Computed values

A Ga atom (bonded to 5 O; to 4 O without the defect; 3.57 Å from the defect) at interstitial H (charge -1; as H on metal; nearest metals Zn at 1.7 Å, Ga at 1.7 Å, Ga at 3.1 Å, In at 3.4 Å and In at 3.4 Å) in amorphous-phase InGaZnO4 was studied in r2SCAN (remark: not checked against measurements; a learned potential made the glass; usually not the lowest form at this charge; includes a lasting rearrangement of the glass; without the cell's charged background, about 0.2 eV higher per unit of positive charge; with the core hole its sign may differ), where its initial-state Ga 1s binding-energy shift (relative to its element's mean in the defect-free film) equals -0.07 eV and its initial-state Ga 1s binding-energy shift (relative to the same atom without the defect) equals -0.24 eV.
A surface Ti atom (bonded to 6 Si, and to 5 C of the adsorbate; 0.5 Å above the adsorbate-free surface's top heavy atom) beside intact adsorbed Pt(MeCp)Me3 on bare (001) surface of C54-TiSi2 (coverage 0.64 per nm²) was studied in RPBE ΔSCF on r²SCAN+rVV10 geometries (remark: its lab check passed, but had no case like this; the thin slab distorts; the surface is metastable, as it has a lower form; partly dissociated, with a bond stretched by over 18%; its calibration, in a metal, may not carry over; at best metastable, as a reacted form is lower), where its core-level Ti 2p3/2 binding energy (from the Fermi level, calibrated to one measured line) equals 454.25 eV.
InGaZnO4 (R3m) with W on 25% of the Zn sites (3.1×10²¹ cm⁻³) (crystal with Ga and Zn in separate layers, periodic array of neutral dopants, at the undoped r2SCAN lattice, site symmetry m, no spin-orbit coupling) was studied in r2SCAN (remark: not checked against measurements; another form is close in energy, and other methods may prefer it; its carriers are neither clearly free nor bound; the valence band edge is ill-defined), where its mean energy of the lowest majority-spin W d level in the conduction band (above the valence band edge) equals 2.50 eV, its bottom of the lowest majority-spin W d level in the conduction band (above the valence band edge) equals 1.89 eV, its top of the lowest majority-spin W d level in the conduction band (above the valence band edge) equals 3.59 eV, its filling of the lowest majority-spin W d level in the conduction band equals 100 % and its share on W of the lowest majority-spin W d level in the conduction band equals 67 %.
gaseous Sn(CH2tBu)Cl3⁻ (doublet, anion of: trichloro(neopentyl)tin) was studied in ωB97X-D3(BJ), where its lowest Hirshfeld spin population on one Cl atom equals 0.05 and its highest Hirshfeld spin population on one Cl atom equals 0.17.
Within r2SCAN, a threefold-coordinated N with a dangling bond (bonded to two Si and one Ga) near Si3N4/GaN interfaces on polar GaN faces (1.5 Å into the amorphous Si3N4 from interface 1, the Ga face, (0001), of GaN against Si3N4, total charge 0, reaction: N-H + H′2 → N-H′ + HH′) (remark: one path at one site in one model; not checked against measurements) is found to have a forward barrier of 1.45 eV, a reverse barrier of 1.45 eV and a reaction energy (final less initial state) of 0.00 eV.
the gas-phase dissociative electron attachment e⁻ + TiCpCl3 → TiCpCl2 + Cl⁻ was studied in ωB97M-V//ωB97X-D3(BJ) (remark: not checked against measurements), where its thermochemical threshold energy at 0 K equals -0.19 eV.
Within r²SCAN+rVV10 with HSE06 band edges, substitutional H on the N site (H_N) in hexagonal boron nitride (in the growth that favours it most, with chemical potentials relative to the elements of -0.71 eV for H and -2.81 eV for N) (remark: not checked against measurements) is found to have a formation energy with Fermi level at valence band top (charge +2) of 1.87 eV, a formation energy with Fermi level at valence band top (charge +1) of 3.45 eV, a formation energy with Fermi level at valence band top (charge 0) of 4.68 eV, a formation energy with Fermi level at valence band top (charge -1) of 9.59 eV and a formation energy with Fermi level in mid gap of 4.68 eV.
Substitutional C on the P site (C_P) in zincblende aluminum phosphide (charge -1, no free-carrier scattering) was studied in HSE06 (partly with r²SCAN force constants) + T-matrix and Boltzmann transport (remark: the same calculation in r2SCAN missed its lab check on dopants that give free carriers; the defect's scattering is probably a little low), where its threshold defect concentration (lowering the lattice thermal conductivity at 300 K by 10%) equals 1.7e+19 cm⁻³ and its threshold defect concentration (lowering the lattice thermal conductivity at 300 K by 50%) equals 3.1e+20 cm⁻³.
An O atom (bonded to 2 In and 1 Ga; 2.46 Å from the defect) at an O vacancy holding one H (charge -1; as H on metal; the missing O was bonded to 1 In and 2 Ga; nearest metals In at 1.5 Å, Ga at 1.7 Å, Ga at 2.7 Å, Ga at 3.5 Å and In at 3.7 Å) in amorphous ternary oxide containing indium and gallium in a mole ratio of 1 to 1 was studied in LAK on r²SCAN geometries (remark: such values missed their lab check; a learned potential made the glass; metals trap two of the electrons, and in HSE06 such forms are almost never as stable as charge +1), where its quadrupole coupling C_Q of ¹⁷O equals 4.03 MHz.
Within CCSD(T)//ωB97X-D3(BJ), the gas-phase oxidative addition of CH3CH2I to RhCl(PF3) to form Rh(C2H5)ClI(PF3) (remark: the same calculation in ωB97M-V missed its lab check on activation energies; backside and radical paths weren't searched; its basis overbinds saddles with such heavy atoms, so the barrier is probably too low) is found to have an activation enthalpy at 298 K (from separated reactants, singlet path) of -78.1 kJ/mol.
Within ωB97M-V//ωB97X-D3(BJ), the gas-phase dissociation MoO2Cl2(NMe3)⁺ (in loosely held pieces) → MoOCl2(NMe3) + O⁺ (remark: not checked against measurements; a ground state's spin is unsure) is found to have a dissociation energy at 0 K of 10.79 eV.
Within transition-state theory on optB88-vdW//r²SCAN+rVV10, Mo(CO)6 adsorbed on a full inhibitor layer of trimethylamine (bound by NMe3 → C3H8N* + ½ H2; 3.3 per nm²) on clean Mo(110) surface (1.54 nm² cell) (remark: not checked against measurements; it binds more strongly between the inhibitors; with estimated vibrations) is found to have a Arrhenius activation energy of molecular desorption (250 °C) of 0.56 eV, a log10 of the rate constant of molecular desorption in s⁻¹ (150 °C) of 9.7, a log10 of the rate constant of molecular desorption in s⁻¹ (250 °C) of 11.0 and a log10 of the rate constant of molecular desorption in s⁻¹ (350 °C) of 11.9.
Within RPBE//rev-vdW-DF2, the surface reaction AlH(CH3)2* + TiF4* ⟶ AlH(CH3)2F* + TiF3* on the Al-terminated Al3Ti(110) slab (remark: this method puts whole depositions too far uphill) is found to have a reaction energy (each species adsorbed separately) of 0.22 eV.
the Si–Si cleavage step in silicon wet etching by aqueous HF2⁻ with NH4⁺ (cluster model Si(SiH3)F2-SiH3) (3 further explicit waters, etchant at 1 mol/L, its parts already together, associative path) was studied in ωB97M-V/SMD//B3LYP-D4 (remark: this method missed its lab check), where its Gibbs energy of the reactant complex relative to the separated reactants (25 °C) equals 18.3 kJ/mol, its Gibbs energy of the first transition state relative to the separated reactants (Si-F forms, 25 °C) equals 19.2 kJ/mol, its Gibbs energy of the first intermediate relative to the separated reactants (adduct, 25 °C) equals 1.0 kJ/mol, its Gibbs energy of the second intermediate relative to the separated reactants (with the bond broken and a new group on the center, 25 °C) equals 53.0 kJ/mol, its Gibbs energy of the third intermediate relative to the separated reactants (with the bond broken and a new group on the center, 25 °C) equals 36.6 kJ/mol and its Gibbs energy of the product complex relative to the separated reactants (25 °C) equals -135.8 kJ/mol.
Interstitial Si in PdSi (Pnma) (having pushed one Pd off its site) was studied in r²SCAN + defect scattering theory (remark: not checked against measurements; less reliable, as a host atom has left its site), where its residual resistivity in the dilute limit (averaged over directions) equals 38.1 μΩ cm per at.%, its residual resistivity in the dilute limit (along a) equals 27.0 μΩ cm per at.%, its residual resistivity in the dilute limit (along b) equals 38.9 μΩ cm per at.% and its residual resistivity in the dilute limit (along c) equals 48.5 μΩ cm per at.%.
Within B2GP-PLYP-D3(BJ)//ωB97X-D3(BJ), the gas-phase dissociation MoBr2(CO)4 → MoBr(CO)4 + Br (remark: not checked against measurements) is found to have a bond dissociation energy at 0 K of 2.48 eV.
Within ωB97M-V without VV10//ωB97X-D3(BJ), gaseous Ga(EtCp)Me (name: (ethylcyclopentadienyl)(methyl)gallium) (remark: not checked against measurements) is found to have a mean static electronic polarizability of 19.3 Å³.
Within HSE06, polar orthorhombic (Pca21) Hf0.5Zr0.5O2 with Al on 3.12% of the cation sites, Y on 3.12% of the cation sites and compensating vacancies on 1.56% of the O sites (stress-free, one quasi-random Hf15Zr15AlYO63 cell, single domain, axis 1 the long one and 3 along the polarization as counted from fluorite) (remark: not checked against measurements) is found to have an elastic constant C44 of 84 GPa, an elastic constant C55 of 68 GPa and an elastic constant C66 of 111 GPa.
Within r2SCAN, Al-terminated θ-CuAl2(101) with a flat, clean surface (cut with its top layer 1.19 Å above the next (Al) layer, primitive surface cell) (remark: not checked against measurements) is found to have a fraction of electrons reflected into another band of 0.41.
Within HSE06, a F interstitial defect (F_i) in triclinic Ge4Se3S (P-1) (an ordered alloy) (remark: a lower state may be missing; this method missed its lab check) is found to have a highest stable charge of 1 e and a lowest stable charge of -1 e.
Within HSE06 ΔSCF on r²SCAN+rVV10 geometries, an S atom (in Br2HHfS; bonded to H and Hf; accepting an H bond from O) of the adsorbed product of the step O-HfBr3* + H2S → O-HfBr2(SH)* + HBr (earlier: HfBr4 binds at O-H and loses Br as HBr) on α-cristobalite SiO2(101) with 4.9 single silanols per nm² (coverage 0.61 per nm²) (remark: its lab check passed, but had no case like this; the product may have lower forms) is found to have a core-level S 2p3/2 binding energy (from the vacuum level of the adsorbate-free surface, calibrated to one measured line) of 167.95 eV.
A surface Ru atom (bonded to 9 Ru, and to F of the adsorbate; 1.2 Å below the adsorbate-free surface's top heavy atom; one of 3 alike) beside reacted CF (split into CO (with O from the slab, on Ru) and F (on Ru)) on Ru(0001)-(2×2) with 0.25 ML of O in hcp sites (coverage 0.99 per nm²) was studied in r²SCAN on r²SCAN+rVV10 geometries (remark: other products may be lower), where its Bader charge of Ru (ground state) equals 0.14 e, its Bader charge of Ru (with the core hole, counting its charge) equals -0.15 e and its range of the initial-state Ru 3d5/2 shifts over the like atoms (highest less lowest) equals 0.18 eV.
S-for-Sc substitution at the CSL interface of Al3Sc(111) and N-terminated TiN(111) (one solute atom per 0.87 nm², matched at 1:4 surface cells, rotated by 0°, TiN strained by -3.4% and -3.4%) was studied in PBEsol (remark: the same calculation in r2SCAN missed its lab check; an idealized interface, with no sites tried inside the TiN; the conductor would break within itself first), where its Rice-Wang change in the work of separation per solute atom (negative if embrittling) (solute on the Al3Sc fracture surface) equals -0.79 eV.
AlEt3 adsorbed on bare Pt(111) (coverage 0.94 per nm², intact) was studied in vdW-DF2 (remark: at best metastable, as a reacted form is lower in r2SCAN+rVV10), where its shortest bond from adsorbate Al to surface Pt equals 2.75 Å.